Computed values

trigonal Sn<sub>3</sub>CuAu<sub>2</sub> (10-10) [P-3m1, No. 164], 7.4 Å film; PET-MAD-S 1.6 (machine-learned potential); surface energy per unit area: 0.73 J m⁻²